Q: What does DFT (PBEsol) give for Y substituting for Th in ThSiO4 (I41/amd) (1 in 8)?
A: The substitution energy E_sub is 3.35 eV.